Simulation summary

Within DFT (r2SCAN), SrCuGe (space group #109) is found to have a reflectance (450 nm) of 41 %, a reflectance (550 nm) of 55 %, a reflectance (633 nm) of 61 % and a reflectance (650 nm) of 61 %. La<sub>2</sub>PdAl<sub>7</sub> (space group #115) was studied in DFT (r2SCAN), where its reflectance (450 nm) equals 55 %, its reflectance (550 nm) equals 62 %, its reflectance (633 nm) equals 65 % and its reflectance (650 nm) equals 65 %. Within DFT (r2SCAN), Au2GeBi (space group R-3m) is found to have a reflectance (450 nm) of 81 %, a reflectance (550 nm) of 75 %, a reflectance (633 nm) of 77 % and a reflectance (650 nm) of 77 %. Within DFT (r2SCAN), Nb<sub>6</sub>MnGa<sub>2</sub> (space group #189) is found to have a reflectance (450 nm) of 55 %, a reflectance (550 nm) of 55 %, a reflectance (633 nm) of 57 % and a reflectance (650 nm) of 58 %.